DFT results

Q: What does PBEsol give for Mn6GaSn in P-6m2, no. 187 (uniaxially strained by +1.6% along [0001])?
A: The net moment is 1.09 μB per atom.

Task: estimate the PBEsol+U result for tapiolite FeTa2O6 (AFM, alternating (001) planes).
Answer: net moment 0.00 μB per atom

Q: What does r²SCAN give for CrFeRh2 in Pmmm, no. 47?
A: The net moment is 1.33 μB per atom.

Task: estimate the LDA (VWN) result for SnReSe4 in P2/m.
Answer: net moment 0.00 μB per atom

Q: What does PBE give for VF2 in P42/mnm (+0.5% biaxial strain in the (001) plane)?
A: The net moment is 1.00 μB per atom.

Q: What does PBE give for VMn2Tl in Fm-3m, no. 225 (using the VMn2Al cell parameters) (remark: doubtful)?
A: The net moment is 0.44 μB per atom.

In the lab, Fe3Co (phase not stated) shows a saturation moment per atom of 2.5 μB (approximate peak value of Fe-Co alloys near this composition).
Q: What does PBE give for Fe3Co in Pm-3m, no. 221?
A: The net moment is 2.32 μB per atom.

Q: What does optB86b-vdW give for MoReS4 in P-6m2, no. 187 (1 GPa)?
A: The net moment is 0.07 μB per atom.

Task: estimate the PBEsol result for CrFeHgZn in P4mm, no. 99 (remark: not the ground state).
Answer: net moment 1.39 μB per atom

Task: estimate the HSE03 result for AgFeF4 in Cmmm, no. 65 (uniaxially strained by -1.5% along [100]).
Answer: net moment 0.00 μB per atom

Task: estimate the PBE result for KRbCo2F6 in Fm-3m.
Answer: net moment 0.00 μB per atom

In experiments on MnSi (P213), the saturation moment per atom is 0.2 μB (B20, spontaneous moment per Mn; helimagnetic in zero field).
Task: estimate the LAK result for B20 MnSi in P213, no. 198.
Answer: net moment 1.03 μB per atom

Task: estimate the PBEsol result for Pt3Ni4 in C2/m, no. 12 (AFM, alternating (010) planes).
Answer: net moment 0.00 μB per atom

Q: What does PBE give for Hf4CoSb2 in I4/mcm, no. 140?
A: The net moment is 0.00 μB per atom.

Task: estimate the PBE result for Mn2FePd3 in Pmmm (remark: not the ground state).
Answer: net moment 1.95 μB per atom

Task: estimate the r2SCAN+rVV10 result for Sc2FeAl3 in R-3m.
Answer: net moment 0.34 μB per atom

Q: What does PBEsol give for Fe2AsSb in Amm2, no. 38?
A: The net moment is 0.51 μB per atom.

Q: What does PBEsol give for Fe2OSe in R-3m (on the lattice of Cd2OSe)?
A: The net moment is 1.85 μB per atom.

Task: estimate the PBEsol result for Fe4Co3Ni in Cmmm, no. 65 (uniaxially strained by -0.75% along [010]).
Answer: net moment 2.14 μB per atom

Q: What does PBEsol give for γ-HMnO2 in P21/c (+0.75% shear strain between [100] and [010])?
A: The net moment is 0.00 μB per atom.

Q: What does PBE give for PtNiAu2 in P2/m, no. 10 (using the PtPdAu2 cell parameters)?
A: The net moment is 0.17 μB per atom.

Q: What does PW91 give for CoCuNi in P3m1, no. 156 (using the CoPdNi cell parameters)?
A: The net moment is 0.76 μB per atom.

Task: estimate the PBE result for Mn3Si in Pm-3m, no. 221 (using the Ni3Si cell parameters).
Answer: net moment 1.18 μB per atom

Q: What does LDA give for Mn3Fe2Ni5 in P4/mmm, no. 123 (+1.5% (001) biaxial strain, out-of-plane dimension fixed)?
A: The net moment is 1.96 μB per atom.